| compound | system | method | Cu-N distance (new bond in the first product) [Å] | Cu-N Mayer bond order (new bond in the first product) | Hirshfeld charge on the Cu in the first product [e] | Si-N distance (new bond in the second product) [Å] | Si-N Mayer bond order (new bond in the second product) | Hirshfeld charge on the Si in the second product [e] |
|---|---|---|---|---|---|---|---|---|
| gas-phase ligand exchange Cu(iPr-amd) + SiH3N(CH3)2 → Cu(N(CH3)2) + SiH3N(C(CH3)(NCH(CH3)2))(CH(CH3)2) | iPr-amd: N,N'-diisopropylacetamidinate | ωB97X-D3(BJ) | 1.83 | 0.94 | 0.36 | 1.77 | 1.14 | 0.31 |